1. Fe$_{5}$Al$_{2}$ (R$\bar{3}$m), neutral Al vacancy, 28-atom cell, Fe-rich: PET-OMat-S (machine-learned potential) E$_{f}$ 1.74 eV
2. Pd5CuSn2 (Pbam), neutral Sn vacancy, 32-atom cell, from the pure elements: GGA-PBEsol E$_{f}$ 2.58 eV
3. TaNb$_{5}$As$_{2}$P$_{4}$ (Cm), neutral As vacancy (site 1 of 2), 36-atom cell, from the pure elements: r²SCAN E$_{f}$ 3.99 eV
4. ordered AlP$_{0.5}$As$_{0.5}$ (R3m), neutral As vacancy (site 4 of 4), 48-atom cell, from the pure elements: MACE-MPA-0 (machine-learned potential) E$_{f}$ 3.26 eV
5. Sr$_{2}$Au$_{2}$Ge$_{3}$ (P2$_{1}$/m), neutral Au self-interstitial, 28-atom cell, from the pure elements: r²SCAN+SOC (remark: doubtful: it includes the strain energy of another functional's geometry) E$_{f}$ 0.76 eV
6. YPt$_{2}$B$_{2}$C (yttrium platinum borocarbide) (I4/mmm), neutral C vacancy, 30-atom cell, from the pure elements: r²SCAN E$_{f}$ 1.42 eV
7. Pb2Cd2SSe3 (P1), neutral O interstitial, 32-atom cell, from the pure elements: mBEEF (remark: doubtful: it includes the strain energy of another functional's geometry) E$_{f}$ -0.45 eV
8. Ag$_{2}$GaAl$_{6}$ (C2/m), neutral interstitial N atom, 27-atom cell, from the pure elements: GGA-PBEsol E$_{f}$ -0.47 eV
9. HfZr2Ti2N5 (I4mm), neutral Ti-on-Zr antisite (site 2 of 2), 50-atom cell, from the pure elements: HSE (remark: doubtful: it includes the strain energy of another functional's geometry) E$_{f}$ 0.16 eV
10. MnRh$_{4}$CuGa$_{2}$ (P4/mmm), neutral Ga vacancy (site 1 of 2), 32-atom cell, from the pure elements: r²SCAN (remark: not the ground state) E$_{f}$ 4.02 eV
11. OsTlO$_{3}$ (R$\bar{3}$), neutral O vacancy, 40-atom cell, from the pure elements: GGA-PBEsol (remark: doubtful) E$_{f}$ 3.20 eV
12. Hf$_{2}$CoAl$_{8}$ (P4/mmm), neutral Al vacancy (site 1 of 3), 33-atom cell, from the pure elements: r²SCAN+SOC (remark: doubtful: it includes the strain energy of another functional's geometry) E$_{f}$ 1.34 eV
13. WMo$_{3}$Se$_{5}$Te$_{3}$ (Pm), neutral Se self-interstitial, 24-atom cell, from the pure elements: rVV10 (remark: doubtful: the cell, or its vacuum, may be too small for this result) E$_{f}$ 2.65 eV
14. NbAu$_{2}$ (I4/mmm), neutral Au vacancy, 27-atom cell, Nb-rich: GGA-PBEsol E$_{f}$ 1.57 eV
15. SrCa$_{2}$Au (P4/mmm), neutral Ca vacancy, 32-atom cell, from the pure elements: LDA (remark: doubtful: it includes the strain energy of another functional's geometry) E$_{f}$ 1.53 eV
16. La$_{2}$RuAgC (P4/mmm), neutral La self-interstitial, 30-atom cell, from the pure elements: GGA-PBEsol E$_{f}$ 3.80 eV